DFT results

With GGA-PBEsol, we obtain for the band of the Si-Cl stretch of Cl bonded to Si (4 modes per cell) on Si0.5Ge0.5(100)-(2×1), with one Cl on each dimer atom (1.2 nm² cell) (remark: not checked against measurements; one random arrangement of the alloy; rough, from few k-points) an absolute IR intensity A per cell (E ∥ surface, both directions summed) of 73 km/mol. Calculations on an O atom (bonded to 1 In, 1 Ga and 2 Zn; 3.06 Å from the defect) at interstitial H (charge -1; as H on metal; nearest metals Zn at 1.7 Å, Ga at 2.0 Å, Zn at 2.0 Å, Ga at 3.1 Å and Zn at 3.2 Å) in amorphous In-Ga-Zn oxide (In:Ga:Zn = 2:1:2) with r²SCAN (remark: such values missed their lab check; a learned potential made the glass; usually not the lowest form at this charge) yield a ¹⁷O quadrupole coupling constant (C_Q) of 2.50 MHz and a η_Q of 0.81. With GGA-PBEsol, we obtain for an α-In2Se3-type monolayer of Al2Te3 (in a form with sixfold metals and the middle anion centred (AbCaB), on its own relaxed lattice) (remark: not checked against measurements; the gap closes away from the polar form, so it's sensitive to the k-mesh) a ΔE relative to the polar phase of 73.48 meV per 5-atom cell. Calculations on Mn at the Si position in sinoite (disilicon dinitride oxide) (charge -2, spin 5/2, about C1 symmetry, nucleus: Mn with 1 O at 1.92 Å and 3 N at 1.99 to 2.02 Å, part of the defect and with the most spin) with DD-PBE0 on HSE06 geometries yield a ∫(ρ↑ − ρ↓) dV over the atom's Voronoi cell of 4.565 electrons. With GGA-PBEsol, we obtain for the perovskite modification of GdScO₃ ((110) film at -2% biaxial strain, space group Pnma, pseudocubic axes a ≤ b, single domain at 0 K and fixed strain) (remark: not checked against measurements) an effective dielectric constant perpendicular to the film plane over a ±1 MV/cm field range of 22.9, an induced polarization along the film normal at E = 1 MV/cm of 1.94 μC/cm2 and a dielectric energy storage density under a field of 1 MV/cm perpendicular to the film of 0.98 J/cm³. With DD-r2SCAN, we obtain for Zr at the Si position paired with Zr at the Si position in alpha-quartz silica (net spin 0 μB at charge 0 and 1 μB at charge -1, in a metastable form at charge -1) (remark: the same atoms are lower as another defect; the pair isn't bound at some charges; one vibration describes it poorly; such values missed their lab check) a S_HR in charge state 0, from the geometry of charge state -1 of 85, an effective phonon energy at charge 0, 0/-1 configuration coordinate of 14 meV, a S_HR in charge state -1, from the geometry of charge state 0 of 66, an effective phonon energy at charge -1, 0/-1 configuration coordinate of 18 meV and an emission FWHM at 0 K for hole capture in charge state -1 of 0.54 eV. Calculations on the reaction Zr-O + H2 → Zr-H + H-O of one molecule with one Zr-O bond in amorphous Zr2Al2O7 (at one 2.17 Å bond picked as typical, with the attacked Zr bonded to 7 O, and the leaving O to 1 Al and 2 Zr at angles of 97° and 107° to the bond) with transition-state theory on r2SCAN+rVV10 (remark: not checked against measurements; a learned potential made the glass; other bonds change too; the search is unsure in glasses with a metal; rough, as the saddle's unstable mode wasn't resolved; the attacked bond doesn't fully break; no tunnelling or back reaction) yield a base-10 logarithm of the unimolecular rate constant in s⁻¹ for reaction of the pre-reactive complex at 400 °C of -0.5, a log₁₀ of the pseudo-first-order rate constant per bond in s⁻¹, in equilibrium with gas at 1 bar and 400 °C of -11.8, a base-10 logarithm of the unimolecular rate constant in s⁻¹ for reaction of the pre-reactive complex at 900 °C of 4.9 and a log₁₀ of the pseudo-first-order rate constant per bond in s⁻¹, in equilibrium with gas at 1 bar and 900 °C of -4.2. Calculations on an O atom (bonded to 3 Ga at 1.83 to 1.91 Å) (the 2nd highest in coupling of 5 such) in amorphous Ga2O3 (defect-free, quenched sample 5) with r²SCAN (remark: such values missed their lab check; a learned potential made the glass) yield a ¹⁷O quadrupole coupling constant (C_Q) of 6.19 MHz and a η_Q of 0.15. With r²SCAN, we obtain for the F-43m ZnTe host with antimony incorporated at 3.12% of the tellurium lattice positions (5.6×10²⁰ cm⁻³) (periodic array of neutral dopants, at the undoped r2SCAN+rVV10 lattice, no spin-orbit coupling) (remark: not checked against measurements) a hole Fermi energy E_v − E_F of the undoped host at equal hole density in the rigid-band approximation of 0.160 eV and a DOS(E_F) of the pristine host under equivalent rigid-band hole doping of 5.3e+21 per eV per cm³. With DD-r2SCAN, we obtain for N at the O position paired with Hf at the In position in cubic indium oxide (in its lowest form at each charge) (remark: the pair may not be bound; its two charges lie on unlike sites or axes; not checked against measurements) an E(+/2+) - E_VBM of 1.60 eV, a shift per unit pressure of the (+2/+1) defect level measured from the valence band edge, E_T − E_V of -12 meV/GPa and a ∂(E_CBM − ε(+2/+1))/∂P of 47 meV/GPa. With PBEsol on r2SCAN geometries, we obtain for Pt migration by the vacancy mechanism in MoP (P-6m2) (on P's site, paired with a vacancy of P, rich limits set by the pure elements or spontaneous vacancies, ignoring other compounds) (remark: the same calculation in r2SCAN missed its lab check; diffusion in real samples may be far faster) an activation energy for diffusion including vacancy formation in the molybdenum-rich limit of 3.26 eV and an activation energy for diffusion including vacancy formation in the phosphorus-rich limit of 4.78 eV. Calculations on Pd diffusing by the vacancy mechanism in rhenium (Re) (No. 194) (on Re's site, paired with a vacancy of Re) with r²SCAN (remark: not checked against measurements) yield a barrier to migration parallel to the (001) plane of 1.88 eV, an upper bound on the migration barrier for three-dimensional diffusion of 1.97 eV, a highest saddle-point energy for solute jumps, relative to the most stable solute–vacancy pair of 1.88 eV and a solute–vacancy binding energy (positive = attractive) of 0.09 eV. Calculations on Au hopping between interstitial positions in zirconium diboride (ZrB₂) (No. 191) with r²SCAN (remark: not checked against measurements; may not be converged with the cell's size; a lower path may be missing) yield a solution energy at the highest saddle point, relative to bulk Au of 13.75 eV. Calculations on an O atom (bonded to 3 Ga; 3.62 Å from the defect) at interstitial H (charge -1; as a hydroxyl; nearest metals Ga at 2.4 Å, Ga at 2.5 Å, In at 2.6 Å, Ga at 3.0 Å and Ga at 3.1 Å) in amorphous In-Ga oxide (In:Ga = 1:5) with r²SCAN (remark: such values missed their lab check; a learned potential made the glass; metals trap two of the electrons, and in HSE06 such forms are almost never as stable as charge +1) yield a ¹⁷O quadrupole coupling constant (C_Q) of 4.63 MHz and a η_Q of 0.64. Calculations on an O atom (bonded to 4 Zn; 2.71 Å from the defect) at an O vacancy holding one H (charge -1; as H on metal; the missing O was bonded to 1 Ga and 2 Zn; nearest metals Ga at 1.5 Å, Zn at 1.5 Å, Zn at 1.9 Å, Zn at 3.1 Å and Zn at 3.2 Å) in gallium zinc oxide (amorphous, 1 Ga per 5 Zn) with HSE06 on r2SCAN geometries (remark: such values missed their lab check; a learned potential made the glass; it may ionize in a larger cell; metals trap two of the electrons, and in HSE06 such forms are almost never as stable as charge +1) yield a ¹⁷O quadrupole coupling constant (C_Q) of -1.57 MHz. With LAK + defect scattering theory, we obtain for an added Ta atom in tantalum trialuminide (Al₃Ta) (No. 139) (having taken the site of one Al, which it pushed off, D022 structure) (remark: not checked against measurements; only the initial slope, as a whole at.% may add far less; may not be converged with the cell's size; a host atom left its site as it relaxed; spin-orbit coupling would change it) an average residual resistivity per at.% over crystal directions, dilute limit of 155 μΩ cm per at.%. Calculations on the post-reaction complex of the abstraction Ti(CH₃)Cl₃ + SiCl₃ → Ti(CH₃)Cl₂ + SiCl₄ in the gas phase (doublet) with ωB97X-D3(BJ) yield a ΔS with respect to the free reactants at 298 K and 1 bar of -153.7 J/(mol K), a Ti···Cl separation in the additional bonding contact between the reactants of 2.54 angstrom, a Mayer bond order (MBO) of the additional Ti–Cl bond linking the reactants of 0.36, a Hirshfeld partial charge summed over the first reactant's atoms of -0.36 e and a spin density summed over the first reactant's atoms of 0.96. Calculations on an O-site vacancy in theta-alumina (No. 12) (on the O site with 3 Al neighbours at a mean 1.83 Å, net spin 0 μB at charge +2 and 1 μB at charge +1) with HSE (remark: one charge is never the lowest (negative U); such energies were too low in their lab check) yield a photon energy of vertical emission on electron capture at charge +2, if radiative of 0.74 eV, a vertical optical transition energy for electron ionization at q = +1 of 5.46 eV, a vertical emission energy for recombination of a valence band hole with the defect in charge state +1 of 1.12 eV and a vertical photoionization energy for hole emission from charge state +2 of 5.84 eV. With HSE06-D3//r2SCAN+rVV10, we obtain for BF₃/hydroxylated m-HfO₂(001), bridging OH density 7.6 nm⁻² (coverage 0.95 per nm², intact) (remark: not checked against measurements) an adsorbate binding energy E_b (more negative = stronger binding) of -1.81 eV. Calculations on gaseous SeH(NHtBu)⁺ (doublet, cation of: (tert-butylamido)hydridoselenium) with ωB97X-D3(BJ) (remark: the ion is at best metastable) yield a selenium–hydrogen distance (centre to ligand) of 1.473 angstrom, a distance between the selenium and nitrogen atoms of 1.763 angstrom and a H–Se–N angle of 94 deg. With HSE06 ΔSCF on r2SCAN+rVV10 geometries, we obtain for a Cl atom (bonded to Si of the surface) of reacted PCl3 (split into Cl2P (on Si) and Cl (on Si)) on Si(100)-(2×1), with one OH and one H on each dimer, and every OH on the same side of the row (coverage 0.85 per nm²) (remark: not checked against measurements; the surface is metastable, as it has a lower form; other products may be lower) an E_B(Cl 2p3/2) − E_B(Cl 2p3/2, Cl bonded to P in PCl₃ gas) of -2.51 eV. Calculations on a surface Ti atom (bonded to H and 8 Si, and to Si of the adsorbate; level with the adsorbate-free surface's top heavy atom) beside intact adsorbed SiH2 on clean (001) face of TiSi₂ in the C54 structure (coverage 0.64 per nm²) with r2SCAN+rVV10 (remark: the thin slab distorts; the surface is metastable, as it has a lower form) yield a bond distance R(Ti–H) of 1.93 angstrom, a shortest Ti–Si bond of 2.55 angstrom, a distance from Ti to its farthest bonded Si neighbor of 3.06 angstrom and an interatomic distance of the Ti-Si bond (substrate to adsorbate) of 2.65 angstrom. Calculations on a Ti interstitial defect in cubic zinc sulfide with DD-RSH-CAM (remark: a lower state may be missing; less sure for a partly filled d or f shell; this method missed its lab check) yield an E(2+/3+) - E_VBM of 0.69 eV, an E_CBM - E(2+/3+) of 3.40 eV, an E(+/2+) - E_VBM of 2.60 eV and an E_CBM - E(+/2+) of 1.50 eV. With DD-PBE0 on HSE06 geometries, we obtain for C on B's site next to interstitial H in BN (F-43m) (charge -1, spin 1/2, about Cs symmetry, nucleus: H with 1 C at 1.03 Å, part of the defect, 1.03 Å from the atom with the most spin) (remark: this charge is never the stable one) a ¹H isotropic hyperfine coupling constant of -8.48 MHz, a ¹H anisotropic hyperfine constant b (A∥ = a + 2b) of 18.8 MHz and a ∫(ρ↑ − ρ↓) dV over the atom's Voronoi cell of 0.012 electrons.